Computed values

formula	system	functional	remark	result
anatase-phase TiO₂	biaxially strained (001) film, ε = -3%, space group I41/amd	HSE06 on r²SCAN+rVV10 geometries	not checked against measurements	calculated band gap 4.0 eV
t-phase ZrO₂ (space group P42/nmc) with 6.25 cation% Gd and 6.25 cation% Nb	fully relaxed Zr₂₈Gd₂Nb₂O₆₄ supercell, one special quasi-random structure	DFT (PBEsol)	not checked against measurements; 4f levels left out	calculated band gap (counting any defect levels) 3.3 eV
ZrO₂:Al (Pca2₁, 12.5% cation-site substitution, 3.12% of O sites vacant for charge balance)	fully relaxed Zr₂₈Al₄O₆₂ supercell, one special quasi-random structure	HSE06 on r²SCAN+rVV10 geometries	not checked against measurements; the polar phase is strongly distorted	calculated band gap (counting any defect levels) 5.4 eV
Zn/V co-doped zinc-blende AlN (16.7% Zn and 8.33% V, as fractions of cation sites)	fully relaxed Al₃₆Zn₈V₄N₄₈ supercell, one special quasi-random structure	HSE06 on r²SCAN+rVV10 geometries	this method missed its lab check; a structure has almost no gap, so the k-mesh may be too coarse	calculated band gap (counting any defect levels) 0.7 eV
perovskite SrTiO₃/LaScO₃ (111) superlattice	m = 2 and n = 2 cation layers, stress σ = 0, P1	DFT (PBEsol)	not checked against measurements	calculated band gap 2.9 eV
5-layer stack of MoS2 in AbA CaC AbA BaB AbA stacking	atomic planes listed from the bottom, A/B/C for anions and a/b/c for cations	HSE06 on r²SCAN+rVV10 geometries	not checked against measurements	calculated band gap 1.5 eV
B-substituted Ga₀.₇₅Sc₀.₂₅N in the zinc blende structure, with a B cation site fraction of 2.08%	fully relaxed Ga₃₅Sc₁₂BN₄₈ supercell, one special quasi-random structure	HSE06 on r²SCAN+rVV10 geometries	this method missed its lab check	calculated band gap (counting any defect levels) 3.7 eV
antipolar orthorhombic (Pbca) Hf0.5Zr0.5O2 with Y on 12.5% of the cation sites, Ce on 6.25% of the cation sites and compensating vacancies on 3.12% of the O sites	stress-free, one quasi-random Hf13Zr13Y4Ce2O62 cell	r²SCAN+rVV10	not checked against measurements	calculated band gap (counting any defect levels) 1.9 eV